First-principles data

HSE06 predicts that Al₂O₃/Al₀.₂₅Ga₀.₇₅N(0001) interface with a nearby nitrogen vacancy (6.1 Å into the Al₀.₂₅Ga₀.₇₅N from interface 2 (N-face (0001̄) Al₀.₂₅Ga₀.₇₅N against Al₂O₃), site bonded to 1 Al + 3 Ga) (remark: one site in one model; this method missed its lab check) has a position of the vertical +1 → 0 level above the top of the valence band of Al₀.₂₅Ga₀.₇₅N of 3.99 eV, a structural relaxation energy after vertical charging, q = +1 to q = 0 of 0.72 eV, a position of the vertical 0 → +1 level above the top of the valence band of Al₀.₂₅Ga₀.₇₅N of 2.40 eV and a structural relaxation energy after vertical charging, q = 0 to q = +1 of 0.87 eV.

HSE06 predicts that an O vacancy near the interface of SiO₂ on the polar faces of Al₀.₂₅Ga₀.₇₅N (1.0 Å into amorphous SiO₂ from interface 1 (metal-polar Al₀.₂₅Ga₀.₇₅N(0001)/SiO₂), site bonded to 1 Al and 1 Si) (remark: one site in one model; a metastable level; includes a wider rearrangement of the stack; this method missed its lab check; includes rebonding) has a position of the vertical +1 → +2 level above the top of the valence band of Al₀.₂₅Ga₀.₇₅N of 0.01 eV, a structural relaxation energy after vertical charging, q = +1 to q = +2 of 2.63 eV and a total mass-weighted displacement, +2/+1 of 16.8 amu^½ Å.